Simulation summary

[MACE-MPA-0+D3(BJ) (machine-learned potential)] Al6BP7 (space group R3m), neutral Al vacancy (site 6 of 6), 56-atom cell, from the pure elements: ΔEf = 2.95 eV
[rev-vdW-DF2] Ba2Rh3IrSn4 (space group P-4m2), neutral Ir interstitial, 30-atom cell, from the pure elements (remark: doubtful: it includes the strain energy of another functional's geometry): ΔEf = 2.36 eV
[DFT (r2SCAN)] Ca₄CuGa (space group I422, tetragonal), neutral O interstitial, 24-site supercell, all Δμ = 0 relative to the elemental phases: ΔEf = -5.40 eV
[DFT (LDA)] CdHg₃Zn₂S₆ (space group Cm, monoclinic), neutral missing Hg atom (site 1 of 3), 36-site supercell, all Δμ = 0 relative to the elemental phases: ΔEf = 2.55 eV
[hybrid DFT (HSE06)] aluminum niobate (space group P2/c, monoclinic), neutral missing Al atom, 48-site supercell, all Δμ = 0 relative to the elemental phases (remark: doubtful: it includes the strain energy of another functional's geometry): ΔEf = 14.16 eV
[MACE-MPA-0 (machine-learned potential)] Nb₂PtPd₉ (space group P4/mmm, tetragonal), neutral Pt-on-Nb antisite defect, 24-site supercell, all Δμ = 0 relative to the elemental phases: ΔEf = 1.14 eV
[hybrid DFT (HSE06)] KLaSiSe₄ (space group P2₁, monoclinic), neutral missing K atom, 28-site supercell, all Δμ = 0 relative to the elemental phases (remark: doubtful: it includes the strain energy of another functional's geometry): ΔEf = 4.03 eV
[vdW-DF-C09] PtAu₃ (space group Pmm2, orthorhombic), neutral missing Au atom (site 3 of 3), Pt-rich case, periodic cell with 32 atoms (remark: doubtful: it includes the strain energy of another functional's geometry): ΔEf = 1.47 eV
[DFT (LDA)] Ag₃Zn₄Al₂ (space group C2/m, monoclinic), neutral missing Ag atom (next to 2 Ag, 4 Al and 6 Zn), 36-site supercell, all Δμ = 0 relative to the elemental phases (remark: doubtful: it includes the strain energy of another functional's geometry): ΔEf = 1.21 eV
[DFT (r2SCAN)] Ti₂VMo₅ (space group I4/mmm, tetragonal), neutral Ti-on-Mo antisite defect (next to 8 Mo), 32-site supercell, all Δμ = 0 relative to the elemental phases: ΔEf = 0.34 eV
[MACE-MPA-0 (machine-learned potential)] La2Pt4NiGa3 (space group P-4m2), neutral Ga vacancy (5-fold site), 30-atom cell, from the pure elements: ΔEf = 1.64 eV
[hybrid DFT (HSE06)] Zr₄InN₃ (space group P6₃/mmc, hexagonal), neutral native In interstitial, 48-site supercell, all Δμ = 0 relative to the elemental phases (remark: doubtful: it includes the strain energy of another functional's geometry): ΔEf = 4.30 eV